Computed values

When the point defect B_C in monoclinic Si3C (space group C2/m, monoclinic) (12.5% B-doped) is calculated with GFN1-xTB (tight binding), the N(E) within ~0.4 eV of EF is 0.129 states/eV per atom.
When the neutral point defect V_Si (site 2 of 5) in rhombohedral ordered Sn0.375Si0.625 (space group R3m, rhombohedral) (32-atom simulation cell) is calculated with optB88-vdW, the N(E) within ~0.4 eV of EF is 0.144 states/eV per atom.
We ran GGA-PBE on the point defect Cr_Fe in tetragonal LaFeSi (space group P4/nmm, tetragonal) (1-in-8 replacement) and found that its N(E) within ~0.4 eV of EF is 0.867 states/eV per atom, its spin polarization near the Fermi level is -11.33 %, its net spin magnetization integrated over the cell is 3.47 μB and its maximum local spin moment is 2.190 μB.
When CuAu-I-type PtMn is calculated with GGA-PBEsol (remark: not the ground state), the N(E) within ~0.4 eV of EF is 0.676 states/eV per atom, the spin polarization near the Fermi level is 1.10 % and the maximum local spin moment is 3.729 μB. Experiment gives it an ordered moment of 4.3 μB (tetragonal, for Mn, 290 K).
We ran GGA-PBE on a neutral S vacancy in Nb4C2PS (space group P-6m2) (under +2.4% of biaxial strain in the (0001) plane, 32-atom cell) and found that its N(E) within ~0.4 eV of EF is 0.404 states/eV per atom.
We ran r²SCAN+rVV10 on hP12-WB2 (space group P63/mmc) and found that its N(E) within ~0.4 eV of EF is 0.261 states/eV per atom.
When the point defect Sc_Cr in rutile chromium(IV) oxide (1-in-8 replacement) is calculated with SCAN, the N(E) within ~0.4 eV of EF is 0.298 states/eV per atom, the spin polarization near the Fermi level is 99.90 %, the net spin magnetization integrated over the cell is 13 μB and the maximum local spin moment is 2.268 μB.
When Ga substituting for Al in MoAlB MAB phase (space group Cmcm) (10% Ga) is calculated with r²SCAN, the N(E) within ~0.4 eV of EF is 0.205 states/eV per atom.
We ran GGA-PBE on the point defect Si_Al in rhombohedral ordered Ga0.5Al0.5 (space group R-3m, rhombohedral) (1-in-16 replacement) (remark: doubtful) and found that its N(E) within ~0.4 eV of EF is 0.392 states/eV per atom.
When the point defect Cl_S (site 3 of 4) in monoclinic W2NbS4Se2 (space group Cm, monoclinic) (25% Cl-doped) is calculated with PBE+D3(BJ) (remark: doubtful: the average over energy may be far from the value at the Fermi level itself, and can even change the other way), the N(E) within ~0.4 eV of EF is 0.025 states/eV per atom.
We ran r²SCAN on the point defect As_Si in orthorhombic ordered Si0.5Ge0.5 (space group Iba2, orthorhombic) (25% As-doped) and found that its N(E) within ~0.4 eV of EF is 0.270 states/eV per atom.
When BaSrPrSbO6 (space group F-43m) is calculated with GGA-PBEsol, the N(E) within ~0.4 eV of EF is 0.631 states/eV per atom, the spin polarization near the Fermi level is 99.16 % and the maximum local spin moment is 1.795 μB.
When the point defect Sb_Se (next to 3 Mo) in trigonal TaMoS2Se2 (space group P3m1, trigonal) (1-in-8 replacement) is calculated with rev-vdW-DF2 (remark: doubtful), the N(E) within ~0.4 eV of EF is 0.529 states/eV per atom.
We ran rev-vdW-DF2 on the neutral point defect V_Ta in a sheet of tantalum disulphide (36-atom simulation cell) and found that its N(E) within ~0.4 eV of EF is 0.382 states/eV per atom.
When the point defect Ag_Au (site 2 of 3) in trigonal Au3Cu3Sn5Bi (space group P3m1, trigonal) (16.7% Ag-doped) is calculated with rSCAN, the N(E) within ~0.4 eV of EF is 0.357 states/eV per atom.
We ran rev-vdW-DF2 on tetragonal Ta2CN (space group P4/mmm, tetragonal) and found that its N(E) within ~0.4 eV of EF is 0.365 states/eV per atom.